{"formula": "CaGaAl2As", "sg": "P3m1", "xc": "revTPSS", "remark": "doubtful: it includes the strain energy of another functional's geometry", "formation energy [eV per atom]": -0.4}